{"compound": "Mn2Co5GeB2", "space_group": "#127", "method": "r2SCAN + SOC", "orbital moment per Mn atom (M ∥ c) [μ_B]": 0.013, "orbital magnetic moment of manganese with spins along the a axis [μ_B]": 0.014}
{"compound": "CrNi3Sb4", "space_group": "P-3m1", "method": "r2SCAN + SOC", "orbital moment per Cr atom (M ∥ c) [μ_B]": -0.012, "orbital magnetic moment of chromium with spins along the a axis [μ_B]": -0.005}
{"compound": "Mg2InCr3S8", "space_group": "#166", "method": "r2SCAN + SOC", "orbital moment per Cr atom (M ∥ c) [μ_B]": -0.018, "orbital magnetic moment of chromium with spins along the a axis [μ_B]": -0.017}
{"compound": "MnNiIrGa", "space_group": "I-4m2", "method": "r2SCAN + SOC", "orbital magnetic moment of manganese with spins along the a axis [μ_B]": 0.045}
{"compound": "CrFeB2", "space_group": "#38", "method": "r2SCAN + SOC", "Cr orbital magnetic moment (spin quantization axis along b) [μ_B]": 0.009, "Fe orbital magnetic moment (spin quantization axis along b) [μ_B]": 0.036, "orbital magnetic moment of chromium with spins along the a axis [μ_B]": 0.010, "orbital magnetic moment of iron with spins along the a axis [μ_B]": 0.029}
{"compound": "LaFe3Si2", "space_group": "P63/mmc", "method": "r2SCAN + SOC", "orbital moment per La atom (M ∥ c) [μ_B]": -0.010, "orbital moment per Si atom (M ∥ c) [μ_B]": -0.002, "orbital magnetic moment of lanthanum with spins along the a axis [μ_B]": -0.017, "orbital magnetic moment of silicon with spins along the a axis [μ_B]": -0.002}
{"compound": "V2RuRh3", "space_group": "P2/m", "method": "r2SCAN + SOC", "local orbital moment on V with [−0.05 0 1] as the spin quantisation axis [μ_B]": -0.007}
{"compound": "HfCoRh2", "space_group": "#123", "method": "r2SCAN + SOC", "orbital moment per Hf atom (M ∥ c) [μ_B]": -0.011, "orbital moment per Rh atom (M ∥ c) [μ_B]": 0.019, "orbital magnetic moment of hafnium with spins along the a axis [μ_B]": -0.009, "orbital magnetic moment of rhodium with spins along the a axis [μ_B]": 0.025}
{"compound": "Sc6FeGa2", "space_group": "#189", "method": "r2SCAN + SOC", "orbital moment per Fe atom (M ∥ c) [μ_B]": 0.043, "orbital magnetic moment of iron with spins along the a axis [μ_B]": 0.043}
{"compound": "FeNi", "space_group": "#194", "method": "r2SCAN + SOC", "orbital moment per Fe atom (M ∥ c) [μ_B]": 0.061, "orbital magnetic moment of iron with spins along the a axis [μ_B]": 0.053}
{"compound": "La2Co4GaAl", "space_group": "#164", "method": "r2SCAN + SOC", "orbital moment per La atom (M ∥ c) [μ_B]": 0.006, "orbital moment per Ga atom (M ∥ c) [μ_B]": -0.003, "orbital moment per Al atom (M ∥ c) [μ_B]": -0.003, "orbital magnetic moment of lanthanum with spins along the a axis [μ_B]": -0.015, "orbital magnetic moment of gallium with spins along the a axis [μ_B]": 0.004, "orbital magnetic moment of aluminum with spins along the a axis [μ_B]": 0.002}
{"compound": "Co3Ni2Pd2", "space_group": "#12", "method": "r2SCAN + SOC", "local orbital moment on Ni with [0.05 0 1] as the spin quantisation axis [μ_B]": 0.066, "local orbital moment on Pd with [0.05 0 1] as the spin quantisation axis [μ_B]": 0.024, "local orbital moment on Ni with [1 0 0.08] as the spin quantisation axis [μ_B]": 0.065, "local orbital moment on Pd with [1 0 0.08] as the spin quantisation axis [μ_B]": 0.025}
{"compound": "MnCo2GaC", "space_group": "#123", "method": "r2SCAN + SOC", "Mn orbital moment for magnetization along [4 4 −1] [μ_B]": 0.014, "Co orbital moment for magnetization along [4 4 −1] [μ_B]": 0.050, "Mn orbital moment for magnetization along [1 −1 0] [μ_B]": 0.013}
{"compound": "CoPt12Ga3", "space_group": "P4/mmm", "method": "r2SCAN + SOC", "orbital moment per Co atom (M ∥ c) [μ_B]": 0.052, "orbital magnetic moment of cobalt with spins along the a axis [μ_B]": 0.046}
{"compound": "Fe6CoPt5", "space_group": "#71", "method": "r2SCAN + SOC", "Co orbital magnetic moment (spin quantization axis along b) [μ_B]": 0.056, "orbital magnetic moment of cobalt with spins along the a axis [μ_B]": 0.055}
{"compound": "Ti6Mn5Fe", "space_group": "#71", "method": "r2SCAN + SOC", "Fe orbital magnetic moment (spin quantization axis along b) [μ_B]": 0.031, "orbital moment per Fe atom (M ∥ c) [μ_B]": 0.033}
{"compound": "MgNiRh2B", "space_group": "#123", "method": "r2SCAN + SOC", "orbital moment per Rh atom (M ∥ c) [μ_B]": 0.011, "orbital magnetic moment of nickel with spins along the a axis [μ_B]": 0.009, "orbital magnetic moment of rhodium with spins along the a axis [μ_B]": 0.024}
{"compound": "CrMn2Fe", "space_group": "#123", "method": "r2SCAN + SOC", "orbital moment per Cr atom (M ∥ c) [μ_B]": -0.010, "orbital moment per Mn atom (M ∥ c) [μ_B]": 0.011, "orbital moment per Fe atom (M ∥ c) [μ_B]": 0.003, "orbital magnetic moment of chromium with spins along the a axis [μ_B]": -0.013, "orbital magnetic moment of manganese with spins along the a axis [μ_B]": 0.012}
{"compound": "Cs2TcBrCl5", "space_group": "I4mm", "method": "r2SCAN + SOC", "orbital moment per Tc atom (M ∥ c) [μ_B]": -0.024, "orbital moment per Br atom (M ∥ c) [μ_B]": 0.005, "orbital magnetic moment of technetium with spins along the a axis [μ_B]": -0.004}
{"compound": "MnRu2", "space_group": "#63", "method": "r2SCAN + SOC", "local orbital moment on Mn with [1 −0.20 0] as the spin quantisation axis [μ_B]": 0.027, "orbital moment per Mn atom (M ∥ c) [μ_B]": 0.025}
{"compound": "ScHfFeCo", "space_group": "#99", "method": "r2SCAN + SOC", "orbital magnetic moment of iron with spins along the a axis [μ_B]": 0.009}
{"compound": "Ba2TcO4", "space_group": "#139", "method": "r2SCAN + SOC", "orbital moment per Tc atom (M ∥ c) [μ_B]": -0.037, "Tc orbital moment for magnetization along [1 −1 0] [μ_B]": -0.035}
{"compound": "KFeIrO6", "space_group": "#5", "method": "r2SCAN + SOC", "Fe orbital moment for magnetization along [104] [μ_B]": -0.010, "Ir orbital moment for magnetization along [104] [μ_B]": -0.076, "Fe orbital magnetic moment (spin quantization axis along b) [μ_B]": 0.001, "Ir orbital magnetic moment (spin quantization axis along b) [μ_B]": -0.063}
{"compound": "1T-VSeS", "method": "r2SCAN + SOC", "orbital moment per Se atom (M ∥ c) [μ_B]": 0.005, "orbital magnetic moment of selenium with spins along the a axis [μ_B]": 0.011}